Relaxed structures from a DFT study of Si substituting for Cu at the Σ5 (310)[001] symmetric tilt grain boundary in θ-CuAl2

They can include metastable forms and reference structures, such as a clean host or a free molecule. Learned potentials proposed many of the starting structures, and made any amorphous part.

A bicrystal and its third vector (Al112Cu55Si), relaxed in r2SCAN:
168
Lattice="9.5995 0 -0.0008 -2.3999 9.489 -0.0135 -0.0022 -0.0386 26.7278" pbc="T T T"
Cu 1.183 1.063 0.003
Cu 3.588 1.063 0.003
Cu 5.982 1.063 0.003
Cu 8.388 1.062 0.001
Al -0.014 3.397 0.003
Al 4.785 3.397 0.002
Al 2.382 5.23 0.002
Al 7.18 5.229 0.002
Al -0.019 6.389 0.007
Al 4.782 6.391 -0.004
Al 2.383 8.31 0
Al 7.182 8.31 0
Al -0.017 8.806 1.516
Al 4.783 8.806 1.514
Al 7.186 2.557 1.645
Al 2.385 2.555 1.65
Cu -1.19 4.749 1.988
Cu 1.157 4.745 1.991
Cu 3.609 4.749 1.99
Cu 5.957 4.745 1.993
Al -0.016 0.731 2.25
Al 4.784 0.732 2.247
Al 2.381 6.951 2.268
Al 7.182 6.951 2.268
Al -0.021 3.12 3.52
Al 4.778 3.119 3.524
Al -0.018 6.302 3.621
Al 4.783 6.304 3.622
Cu -1.215 8.562 3.794
Cu 1.177 8.565 3.787
Cu 3.586 8.564 3.789
Cu 5.977 8.564 3.787
Al 2.379 1.303 4.086
Al 7.182 1.305 4.078
Al 2.38 4.495 4.218
Al 7.18 4.494 4.219
Al 2.376 6.937 5.366
Al 7.177 6.934 5.375
Al -0.021 0.589 5.477
Al 4.78 0.589 5.47
Cu 1.18 2.829 5.738
Cu 3.576 2.824 5.745
Cu 5.979 2.824 5.738
Cu 8.376 2.822 5.735
Al -0.031 5.066 6
Al 4.779 5.069 5.991
Al -0.025 8.298 6.05
Al 4.782 8.3 6.05
Al 2.374 1.186 7.302
Al 7.183 1.193 7.304
Al 2.374 4.414 7.348
Al 7.182 4.397 7.354
Cu -1.226 6.649 7.617
Cu 1.161 6.66 7.583
Cu 3.578 6.657 7.592
Cu 5.98 6.655 7.606
Al 2.374 8.893 7.878
Al 7.18 8.887 7.89
Al -0.028 2.547 7.972
Al 4.78 2.529 7.974
Al -0.022 4.976 9.134
Al 4.793 4.983 9.068
Al 4.782 8.188 9.234
Al -0.033 8.178 9.268
Cu 1.18 0.908 9.581
Cu 3.574 0.911 9.579
Cu 5.997 0.903 9.564
Cu 8.382 0.923 9.577
Al 2.357 3.137 9.686
Al 7.177 3.187 9.739
Al 7.17 6.35 9.846
Al 2.349 6.449 9.761
Al -0.011 2.535 11.118
Al 4.804 2.468 11.066
Al 2.392 8.747 11.124
Al 7.204 8.742 11.116
Cu 1.254 4.763 11.325
Cu 5.952 4.729 11.394
Cu 8.344 4.72 11.375
Si 3.543 4.775 11.362
Al -0.021 6.921 11.697
Al 4.864 7.018 11.663
Al 2.381 0.678 11.872
Al 7.205 0.653 11.86
Al 0.039 4.327 13.34
Al 0.004 1.128 13.38
Al 4.787 1.13 13.396
Al 7.3 3.053 13.39
Al 4.784 3.923 13.387
Al 7.175 6.05 13.363
Cu -1.21 8.376 13.37
Cu 1.193 8.395 13.368
Cu 3.593 8.374 13.365
Cu 6.002 8.388 13.385
Al 2.381 6.085 13.465
Al 2.311 2.942 13.7
Al 7.199 0.617 14.902
Al 2.388 0.526 14.961
Al -0.028 6.891 15.035
Al 4.804 6.872 15.019
Cu 3.573 4.683 15.325
Cu 6.014 4.668 15.321
Cu 8.361 4.673 15.341
Cu 1.21 4.688 15.381
Al -0.015 2.476 15.649
Al 2.402 8.681 15.633
Al 7.184 8.684 15.636
Al 4.784 2.457 15.71
Al 2.391 6.3 16.894
Al 7.189 6.29 16.887
Al 2.388 3.107 16.989
Al 7.19 3.126 16.996
Cu 3.586 0.837 17.201
Cu 5.999 0.849 17.178
Cu 1.187 0.85 17.193
Cu 8.386 0.86 17.177
Al -0.015 8.106 17.475
Al 4.79 8.111 17.459
Al -0.02 4.916 17.595
Al 4.789 4.912 17.571
Al -0.013 2.483 18.768
Al 4.789 2.481 18.763
Al 2.394 8.809 18.858
Al 7.185 8.811 18.853
Cu -1.213 6.577 19.117
Cu 1.186 6.574 19.116
Cu 3.59 6.572 19.105
Cu 5.984 6.573 19.104
Al 2.385 1.11 19.45
Al 7.187 1.117 19.44
Al 2.382 4.33 19.375
Al 7.188 4.333 19.383
Al -0.014 4.996 20.727
Al 4.786 5 20.726
Al -0.012 8.208 20.68
Al 4.786 8.21 20.672
Cu 1.187 2.754 20.998
Cu 3.583 2.756 20.994
Cu 5.986 2.754 20.996
Cu 8.383 2.752 21.001
Al -0.016 0.515 21.264
Al 4.783 0.516 21.263
Al 2.386 6.857 21.344
Al 7.183 6.857 21.345
Al 2.384 4.423 22.515
Al 7.184 4.423 22.514
Al 2.385 1.224 22.648
Al 7.182 1.225 22.652
Cu -1.212 8.482 22.942
Cu 1.179 8.482 22.943
Cu 3.587 8.481 22.936
Cu 5.979 8.483 22.939
Al -0.016 6.222 23.11
Al 4.783 6.223 23.108
Al -0.016 3.041 23.217
Al 4.782 3.04 23.214
Al -0.019 0.652 24.483
Al 4.782 0.652 24.481
Al 2.385 6.872 24.46
Al 7.184 6.87 24.46
Cu -1.191 4.669 24.746
Cu 1.156 4.67 24.743
Cu 3.608 4.67 24.745
Cu 5.955 4.669 24.741
Al 2.382 2.478 25.083
Al 7.182 2.478 25.084
Al -0.018 8.73 25.216
Al 4.779 8.732 25.211
